Computed values

crystal; symmetry; theory; DOS at the Fermi level (SOC included) [per eV per atom]
SnCuPdNi; F-43m, No. 216; r²SCAN; 0.45